| crystal | symmetry | theory | remark | result |
|---|---|---|---|---|
| orthorhombic Mg2NiIrAs2 | Ibam | r²SCAN | - | formation energy per atom -0.45 eV/atom |
| monoclinic YPd2Sn | P21/m | r²SCAN | - | elastic stiffness constant C46 1.8 GPa |
| monoclinic Y2CuFeO6 | P21/c | r2SCAN+U | - | mean Y Bader volume 11.9 Å³; mean Cu Bader volume 8.5 Å³; mean Fe Bader volume 6.8 Å³; mean O Bader volume 12.0 Å³ |
| monoclinic ordered Rb0.5K0.5FeS2 | C2 | r2SCAN+rVV10 | - | effective electron mass at 3° to the c direction 2.1 m0; mn* at 3° to the bc-plane normal 8.6 m0; electron effective mass me* along the b direction 18 m0 |
| monoclinic SrCu2Zn2 | C2/c | r²SCAN | - | CIELAB lightness L* 88; CIELAB a* -1; CIE 1976 b* coordinate 7; C*ab 7 |
| Zr6NbAl5 | P2/m | r²SCAN | - | reflectivity (450 nm) 53 %; reflectivity (550 nm) 56 %; reflectivity (633 nm) 58 %; reflectivity (650 nm) 59 % |
| monoclinic K2TlNpS4 | P2/m | r2SCAN+rVV10 | - | net magnetization 0.00 μ_B/atom |
| hexagonal Sr3WN3 | P63/m | r²SCAN | - | Sr 4d PDOS at EF (states/eV/Sr atom) 0.19; W 5d PDOS at EF (states/eV/W atom) 0.053; N 2p PDOS at EF (states/eV/N atom) 0.020 |
| rhombohedral Ba2PtAl2 | R-3m | r²SCAN | elastically unstable | elastic stiffness constant C11 94.9 GPa; elastic stiffness constant C12 33.4 GPa; elastic stiffness constant C13 3.0 GPa; elastic stiffness constant C33 33.3 GPa; elastic stiffness constant C44 -6.1 GPa; elastic stiffness constant C14 -2.8 GPa |
| CsNbV2O8 | P21/m | r²SCAN | - | E_hull 0.0 meV/atom; cohesive energy per atom 5.94 eV/atom; mass per unit volume 3.68 g/cm³ |
| Rh5Pd | Cmmm | r²SCAN | - | interband contribution to ε2 at 3 eV 16; interband contribution to ε2 at 5 eV 3.9 |
| orthorhombic Fe3IrPt4 | Pmma | r²SCAN | - | formation energy per atom -0.24 eV/atom |
| Rh4GaGe3 | R3 | r²SCAN | - | N(EF) 0.61 per eV per atom |
| LaBiOTe2 | P4/nmm | r2SCAN+rVV10 | - | size of the Bi NMR quadrupolar coupling CQ 221 MHz; highest-frequency Bi NQR line 36.9 MHz; electric field gradient (EFG) Vzz at oxygen nuclei 0.197 ×10²¹ V/m²; EFG asymmetry parameter η at the O site 0.00; size of the O NMR quadrupolar coupling CQ 0.122 MHz; highest-frequency O NQR line 0.037 MHz |
| orthorhombic BaCu3Ga | Imma | r²SCAN | - | real dielectric function ε1(633 nm) -5.9; ε2 at 633 nm 14 |
| orthorhombic CaSc2Ga4 | Immm | r²SCAN | - | elastic stiffness constant C44 61.0 GPa; elastic stiffness constant C55 35.5 GPa; elastic stiffness constant C66 61.1 GPa |